[PBE+D4] trigonal In₅GaP₆ (No. 156): theoretical smallest valence-to-conduction band gap at the same k-point = 0.512 eV
[GW (G0W0 from PBE)] tetragonal Cs₂FBr (No. 127): theoretical smallest valence-to-conduction band gap at the same k-point = 6.564 eV
[r2SCAN+D3(BJ)] InAs, -1.6% biaxial strain in the (001) plane: theoretical smallest valence-to-conduction band gap at the same k-point = 0.179 eV [observed: unstrained InAs (F-43m): band gap 0.35 eV (bulk)]
[SCAN] rhombohedral NaPF₆ (No. 148): theoretical smallest valence-to-conduction band gap at the same k-point = 8.375 eV